First-principles data

[r2SCAN+rVV10] uncovered (0001) face of ruthenium, band of the antisymmetric deformation of CH3 bonded to Ru and Si (the lower in wavenumber of 2 such; 2 modes per cell) at the reacting site after the step SiHMe3 → SiMe3* + H*, in-plane cell area of 1.0 nm² (remark: not checked against measurements; the product may have lower forms): infrared band strength per cell for out-of-plane polarisation = 1.8 km/mol
[LAK on r2SCAN geometries] a-In-Ga-O (cation ratio In:Ga = 1:2), Ga atom (bonded to 5 O; 2.79 Å from the defect) at an O vacancy with one H 2.7 Å away (charge -1; as H on metal; the missing O was bonded to 1 In and 2 Ga; the metals nearest to the vacant site are Ga at 0.8 Å, In at 2.3 Å, Ga at 2.8 Å, Ga at 3.2 Å and Ga at 3.5 Å) (remark: such values missed their lab check; a learned potential made the glass; metals trap two of the electrons, and in HSE06 such forms are almost never as stable as charge +1): nuclear quadrupole coupling constant C_Q of ⁷¹Ga = 8.7 MHz
[HSE06] P vacancy near the interface of coherently strained In₀.₅Ga₀.₅As on InP(001), interface 1, 5.2 Å into InP, 4×In coordination (remark: one site in one model): net magnetic moment (spin only) in charge state +2 = 1 μB, closest In–In distance across the vacancy at charge +2 = 4.48 Å, largest Hirshfeld-projected spin on any one atom, an In atom, charge state +2 = 0.21 μB
[HSE06] InGaZnO4 [P2/m], N on O's site next to N on O's site, Ga and Zn ordered in rows, charge +1, spin 1/2, on the O site with 2 Ga and 2 Zn at a mean 1.99 Å and the O site with 2 Ga and 2 Zn at a mean 1.99 Å, about C2h symmetry, nucleus: Ga with 3 O at 1.80 to 1.87 Å and 1 N at 1.85 Å, 1.85 Å from the atom with the most spin, mean of 2 alike (remark: the isotropic part lacks core polarization): isotropic hf interaction constant a of ⁶⁹Ga = -58.2 MHz, dipolar hyperfine coupling T(⁶⁹Ga) (A∥ = A_iso + 2T) = 2.02 MHz
[PBEsol on rescaled r2SCAN geometries] Al₃Hf [#139], free-standing 0.79 nm diameter [110] nanowire, D0_22, 16-atom repeat unit (Al₁₂Hf₄), T = 300 K, axial transport (remark: not checked against measurements; run without spin, though it may be magnetic): ballistic-limit conductance (chemical potential shift Δμ = -0.2 eV) = 3.92 G₀, ballistic-limit conductance (chemical potential shift Δμ = -0.1 eV) = 2.86 G₀, ballistic-limit conductance (chemical potential shift Δμ = +0.1 eV) = 2.37 G₀, ballistic-limit conductance (chemical potential shift Δμ = +0.2 eV) = 2.95 G₀
[r2SCAN] amorphous InGaZnO_x (In/Ga/Zn molar ratio 3/1/2), O atom (neighbours Ga at 1.92 Å (which has 5 O), Zn at 2.07 Å (4 O), In at 2.12 Å (4 O), Zn at 2.25 Å (5 O); 3.31 Å from the defect) at an O vacancy (charge 0; the missing O was bonded to 3 In; nearest metals In at 1.9 Å, In at 1.9 Å, In at 2.3 Å, Zn at 3.5 Å and Zn at 3.5 Å) (remark: such values missed their lab check; a learned potential made the glass; the sign means little, as η is near 1): oxygen-17 quadrupolar coupling C_Q = 3.41 MHz, asymmetry parameter of the nuclear quadrupole interaction = 0.87
[RPBE on r2SCAN geometries] Na_i in amorphous Ti₃₈B₂₅N₃₇, inserted into the largest voids, then relaxed, average over sites (remark: not checked against measurements; a learned potential made the glass): solution energy referenced to bulk Na = 0.65 eV
[r2SCAN+rVV10 with HSE06 band edges] 2H-MoSe₂ [#194], Au replacing Mo, chemical potentials referenced to the elemental phases (remark: not checked against measurements): midgap formation energy = 5.61 eV, most stable charge state with the Fermi level at midgap = 0.00 e